compound & symmetry & method & D(E) averaged from about 0.2 eV below to about 0.2 eV above E$_F$ [states/eV per atom] \\
\hline
PtAl5 & P-3m1 & WC & 0.392 \\